Calculations on ZnV2MoO9 (P4/n) with r2SCAN, of the electrons alone, at long wavelengths yield a refr. index of 2.125 and a double refraction of 0.364. With r²SCAN, we obtain for PdSbTe (P213) a crystallographic density Dx of 8.18 g/cc, an E_hull (compound itself excluded from the hull) of -34 meV atom⁻¹, a cohesive energy Ec of 3.35 eV atom⁻¹ and a density of states at the Fermi level of 0.44 per eV per atom.